ωB97M-V//r2SCAN+rVV10 with a CCSD(T) cluster correction predicts that the etch step (*Si)2(*SiH)SiF + HF(g) → (*Si)2SiF2 + *SiH2 (HF breaking the Si-Si dimer bond; biaxially strained by -2%) on silicon (100)-(2×1) with a single hydrogen on each dimer atom (1.14 nm² cell) (remark: not checked against measurements) has an E_ads before reaction (negative = bound) of -0.34 eV and a reaction energy from the separated reactants to the product of -1.49 eV. RPBE//r2SCAN+rVV10 predicts that the reaction Hf-O-H* + ZnEt2 → Hf-O-ZnEt* + C2H6 (next cycle's ligand exchange; following O-H* + HfCl4 → O-HfCl3* + HCl and then O-HfCl3* + H2O → O-HfCl2(OH)* + HCl and then O-HfCl2(OH)* + H2O → O-HfCl(OH)2* + HCl and then O-HfCl(OH)2* + H2O → O-Hf(OH)3* + HCl; the grafted Hf is bonded to one O and one OH of the surface) on hydroxylated α-cristobalite SiO2(101) with 4.9 single silanols per nm² (1.63 nm² cell) (remark: not checked against measurements) has an E_ads before reaction (negative = bound) of 0.53 eV, a reaction energy from separated reactants to separated products of -0.98 eV, a ΔE_rxn from the separated reactants to the separated products, at the most favourable site found of -0.78 eV, a reaction energy from separated reactants to adsorbed products, before desorption of -0.67 eV and a desorption energy of the gaseous product of -0.31 eV.